Simulation summary

Formula; Symmetry; System; Functional; True stress at 10% tensile strain [GPa]
Cu; Fm-3m; ordered alloy with Rh on 1 of 16 Cu sites, neutral Cu15Rh cell of symmetry Im-3m, in tension along [110], other stresses relaxed; DFT (PBEsol); 5.16